Q: What does PBEsol+DMFT give for As₂FeY₆ in P6̄2m?
A: The largest lasting moment of a d shell in the paramagnet is 0.402 μB, the largest instantaneous moment of a d shell is 1.879 μB and the mass enhancement of the quasiparticles is 1.085.